Formula  Space group  System  observed  Functional  Calculated band-gap energy [eV]
KBiO₂  C2/c  +3% biaxial strain in the (010) plane  -  HSE06  2.69
CoAlGe  P4/nmm  -  -  HSE06  0.00
Na₂LiH₂At  I4/mmm  -  -  HSE06  3.92
HfSnSe₄  Cmmm  -  -  HSE06  0.00
Cd₃S₂Te  I-4m2  -  -  TASK  1.89
NaInSeTe  I212121  -  -  PBEsol  1.32
CoCu₂Al  Pmmm  -  -  HSE06  0.00
Ba₃In₂As₄  C2/c  -  -  r²SCAN  1.17
LiCuIn₂Te₃Se  Cm  -  -  GW (G₀W₀@HSE06)  1.24
zinc-blende AlAs  F-43m  -  band gap 2.15 eV (300 K)  PBE0  2.79
Sr₄BaZn  P4/mmm  -  -  WC  0.00
HgNi  Pm-3m  -0.75% biaxial strain in the (001) plane  -  HSE06  0.00
Nb₂W₂VC₅  P3m1  -  -  r²SCAN  0.00
PtAl4  R-3m  on the lattice of NiAl4  -  HISS  0.00
CuInSiO4  Imma  -  -  HSE12s  1.87
InGe₂Te₃  P-3m1  on the lattice of InSn2Te3  -  HSE06  0.00
Sc₃Hf₂AlRh₆  Immm  -3.6% biaxial strain in the (010) plane  -  HSE06  0.00
ZrCu2Ga  Fm-3m  -  -  OFR2  0.00
Rb₂NaInI₄  P2/m  +0.75% biaxial strain in the (100) plane  -  PBE0  4.15
MoRu2Ni2  I4mm  -  -  HSE06  0.00
ZrCdZn₂  F-43m  -  -  LDA  0.00
Ti₂RhC  P6₃/mmc  -  -  HSE06  0.00
NiZnAs  P4/nmm  -  -  PBEsol  0.00
RbTlS₅  Cm  -  -  PBEsol  1.20